compound	symmetry	case	functional	remark	result	experiment
anti-Ruddlesden–Popper Ca4Bi2O	-	-	PBEsol	-	volume 26 Å³/atom	-
ordered IrBiTe0.25S0.75	#146	-	HSE06	-	onset of strong absorption (10 per μm) 1.820 eV; reflectance at 589 nm 47.88 %; refractive index at 589 nm 5.207; extinction coefficient at 589 nm 1.199; refractive index at 193 nm 1.980; extinction coefficient at 193 nm 2.389	-
PdAuSn6	#148	at the lattice parameters of NiAuSn6	HSE06	-	density of states within about 0.2 eV of the Fermi level 0.278 states/eV per atom	-
C4H2N10O7	Pc	at 3 GPa	DD-PBE0	-	computed smallest direct gap 4.218 eV	-
barium aluminum tantalate (Ba2AlTaO6)	#225	-	MS2	-	computed smallest direct gap 3.876 eV	-
lead scandium tantalum oxide (Pb2ScTaO6)	#25	-	HSE06	-	computed band gap 3.5 eV	-
Ba4AgAu2Bi	R3m	R3m order with 50% unlike pairs	r2SCAN+SOC	doubtful: it includes the strain energy of another functional's geometry	energy relative to the R-3m order -3.567 meV/atom	-
Ga4AlBN6	R3	-	r²SCAN	-	elastic constant C13 105.7 GPa; elastic constant C33 426.6 GPa; elastic constant C44 117.4 GPa; Poisson's ratio (Hill average) 0.247; Vickers hardness (empirical estimate) 19.88 GPa; longitudinal speed of sound in a polycrystal 8.490 km/s	-
ordered Cu2Cd0.5Hg0.5Cl4	#38	at the lattice parameters of Cu4CdHgBr8	PBEsol	doubtful: the gap is so narrow that the bands may be inverted	hole mass (harmonic mean over directions) 0.785 m_e	-
Pb4HgSTe4	#107	-	TM	-	density of states within about 0.2 eV of the Fermi level 0.361 states/eV per atom	-
cinnabar (HgS)	P3221	at 1.5 GPa	HSE06+D3	-	change in volume -7.911 %	-
C40 chromium disilicide	-	-	TASK	-	computed smallest direct gap 0.840 eV	smallest direct gap 0.67 eV (optical absorption)